[r2SCAN+rVV10] Si(100)-(2×1):Cl with one Cl on each dimer atom, etch step (*Si)SiCl3 → *SiCl + SiCl2(g) (SiCl2 leaving; once the site has reacted with 2 HCl), 1.18 nm² cell (remark: includes the strain of a crowded layer): zero-point correction to the activation barrier = -0.04 eV, zero-point correction to the reaction energy (to the separated products) = -0.06 eV
[rev-vdW-DF2] one boron atom incorporated in gamma-phase TiAl at the aluminum lattice site 5.5 Å below the (110) surface terminated by aluminum, indices of the four-atom cell (remark: this method missed its lab check on pure metals): substitution energy (B taken from gaseous BH3 minus 3/2 H2, Al returned to solid Al) = 0.47 eV
[r2SCAN meta-GGA] TiSi2 (titanium disilicide) (Fddd), N_i center, with a the shortest axis and c the longest (remark: not checked against measurements): formation energy relative to that of N's most stable site (extreme Ti-rich limit, where a native defect costs no energy) = 0.00 eV, formation energy relative to that of N's most stable site (extreme Si-rich limit, where a native defect costs no energy) = 0.16 eV, formation energy relative to that of N's most stable site (chemical potentials midway between their two extremes) = 0.00 eV
[r2SCAN+rVV10 in VASP] O2 adsorbed on the α-quartz SiO2 (0001) surface (9.7 geminal silanols nm⁻²), coverage 0.70 per nm², intact (remark: this method missed its lab check): adsorption energy (negative if bound) = -0.16 eV